DFT results

[vdW-DF-C09] Hg6AsP3Cl4 (#1) (remark: doubtful: it includes the strain energy of another functional's geometry): Hg3As2Cl2–Hg3P2Cl2 mixing energy (P-1 endmembers as reference) = 4.126 meV per atom